Calculated properties

tetragonal ordered BeSn0.5Si0.5As2 in I-4, No. 82, (101) facet, top layer Be, then As and Sn, from the bulk band edges by r²SCAN -> ionization potential 5.1 eV